| compound | space group | system | functional | remark | result |
|---|---|---|---|---|---|
| B2 InY | - | - | r²SCAN | - | DOS near EF (about ±0.4 eV) 0.547 states/eV per atom; GH 23.19 GPa; polycrystalline Young's modulus (Hill) 61.78 GPa; elastic constant C11 70.64 GPa; elastic constant C12 56.61 GPa; elastic constant C44 48.61 GPa |
| Pd₂Pt₂GeSi | Pmmm | neutral vacancy on the Pt sublattice (V_Pt), 24-atom cell | r²SCAN | - | average outward breathing displacement of the defect's nearest neighbours -0.029 Å; maximum change in position of a host atom 0.099 Å |
| fcc lanthanum metal(001) surface | - | 7.7 Å film | r²SCAN | - | nearest-neighbor distance averaged over all atoms 3.522 Å; z_max − z_min of the slab's atomic positions 4.667 Å; minimum interatomic distance 3.522 Å |
| BaHfFe2Si2 | P4mm | neutral Fe vacancy, 24-atom cell | GGA-PBE | - | average outward breathing displacement of the defect's nearest neighbours -0.061 Å; maximum change in position of a host atom 0.321 Å |
| SnTiSrBaO₆ | Pmm2 | - | RPBE | doubtful | me* 2.98 m0 |
| NbTaP₂(010) surface | Cm | 5.0 Å film | PET-OMat-S (machine-learned potential) | - | surface energy σ 2.6 J m-2 |
| Sb₂SeTe₂ | C2/m | substitutional Cl on the Te site (Cl_Te) (6-fold site), 1 in 12 | PBE+D3 | doubtful: it includes the strain energy of another functional's geometry | substitution energy -0.6 eV |
| GaSc₃N₄ | P4/mmm | neutral vacancy on the Ga sublattice (V_Ga), 32-atom cell, from the pure elements | rev-vdW-DF2 | doubtful: it includes the strain energy of another functional's geometry | ΔEf 4.4 eV |